compound & system & theory & remark & thermodynamic threshold (T = 0 K) [eV] \\
\hline
the gas-phase dissociative electron attachment e⁻ + Hdmap → CH3CH(CH2)OH + NMe2⁻ & parent molecule: 1-dimethylamino-2-propanol & ωB97M-V//ωB97X-D3(BJ) & not checked against measurements & 2.97 \\
gas-phase dissociative electron attachment e⁻ + PHMe2 → PMe2 + H⁻ & - & CCSD(T)//ωB97X-D3(BJ) & not checked against measurements & 2.66 \\
gas-phase dissociative ionization e⁻ + TaF4(NHtBu) → TaF4 + NHtBu⁺ (rearranged) + 2 e⁻ & - & B2GP-PLYP-D3(BJ)//ωB97X-D3(BJ) & not checked against measurements & 9.10 \\
gas-phase electron–COBr2 collision process yielding the CBr2⁺ fragment ion, a neutral O atom and 2 free electrons & - & ωB97M-V//ωB97X-D3(BJ) & not checked against measurements & 16.11 \\
Br⁺ fragment ion production via e⁻ + CuBr2 → CuBr + Br⁺ + 2e⁻ in the gas phase & - & ωB97M-V//ωB97X-D3(BJ) & not checked against measurements; the double hybrid and the other functionals disagree & 13.68 \\
gas-phase negative ion formation via e⁻ + C2F4 → C2F3⁻ + F & parent molecule: tetrafluoroethylene & CCSD(T)//ωB97X-D3(BJ) & not checked against measurements & 3.03 \\
gas-phase ion-pair formation e⁻ + Zr(OEt)4 → Zr(OEt)3⁺ + OEt⁻ + e⁻ & - & B2GP-PLYP-D3(BJ)//ωB97X-D3(BJ) & not checked against measurements & 8.99 \\
gas-phase dissociative electron attachment e⁻ + TiF2(NMe2) → TiF(NMe2)⁻ + F & - & ωB97M-V//ωB97X-D3(BJ) & not checked against measurements & 5.89 \\
ion-pair production in the gas phase (e + SiH3Cl → SiH3⁺ + Cl⁻ + e) & - & B2GP-PLYP-D3(BJ)//ωB97X-D3(BJ) & not checked against measurements & 9.08 \\
gas-phase electron–(CH2SiH3)2 collision process yielding the SiH3CHCH2SiH3⁺ fragment ion, a neutral H atom and 2 free electrons & parent molecule: 1,4-disilabutane & CCSD(T)//ωB97X-D3(BJ) & not checked against measurements & 11.00 \\
the gas-phase dissociative electron attachment e⁻ + SiCl2BrI → SiCl2Br⁻ + I & - & PBE0-D3(BJ)//ωB97X-D3(BJ) & not checked against measurements & 0.14 \\
gas-phase negative ion formation via e⁻ + TaOI2 → TaOI⁻ + I & - & B2GP-PLYP-D3(BJ)//ωB97X-D3(BJ) & not checked against measurements; includes a large, rough spin-orbit shift & 2.05 \\
the gas-phase dissociative ionization e⁻ + LuS → Lu⁺ + S + 2 e⁻ & - & r²SCAN-D4//ωB97X-D3(BJ) & not checked against measurements & 11.33 \\
ion-pair production in the gas phase (e + HfF(OH)2 → Hf(OH)2⁺ + F⁻ + e) & - & ωB97M-V//ωB97X-D3(BJ) & not checked against measurements & 9.89 \\
gas-phase dissociative electron attachment e⁻ + Al(OMe)3 → Al(OMe)2⁻ + OCH3 & - & B2GP-PLYP-D3(BJ)//ωB97X-D3(BJ) & not checked against measurements & 3.52 \\
gas-phase ion-pair formation e⁻ + IrCp(CO)(NCMe) → Ir(CO)(NCMe)⁺ + Cp⁻ + e⁻ & NCMe: acetonitrile & B2GP-PLYP-D3(BJ)//ωB97X-D3(BJ) & not checked against measurements & 8.95 \\